DFT results

Ba2Cu2CmNbO8 (P4/mmm) / r²SCAN / unsigned on-site spin magnetic moment (Cu, w/ SOC): 0.50 Bohr magnetons / Cm spin moment magnitude (with SOC): 6.31 Bohr magnetons
Mg14MnBi (P-6m2) / r²SCAN / unsigned on-site spin magnetic moment (Mn, w/ SOC): 4.23 Bohr magnetons
WCo2Ni6 (C2/m) / r²SCAN / unsigned on-site spin magnetic moment (W, w/ SOC): 0.22 Bohr magnetons / unsigned on-site spin magnetic moment (Co, w/ SOC): 1.53 Bohr magnetons / total spin magnetic moment with spin-orbit coupling: 4.79 μB per formula unit
V4Rh2Pt3 (C2/m) / r²SCAN / unsigned on-site spin magnetic moment (V, w/ SOC): 1.20 Bohr magnetons
BaNp2F11 (Ibam) / r²SCAN / unsigned on-site spin magnetic moment (Np, w/ SOC): 2.02 Bohr magnetons / total spin magnetic moment with spin-orbit coupling: 0.00 μB per formula unit
GdSiTe3 (R-3) / r2SCAN+rVV10 / unsigned on-site spin magnetic moment (Gd, w/ SOC): 7.02 Bohr magnetons
CrGeSbO6 (P42nm) / r2SCAN+U / unsigned on-site spin magnetic moment (Cr, w/ SOC): 2.42 Bohr magnetons
NpH3CPO5 (P-1) / r2SCAN+rVV10 / unsigned on-site spin magnetic moment (Np, w/ SOC): 0.69 Bohr magnetons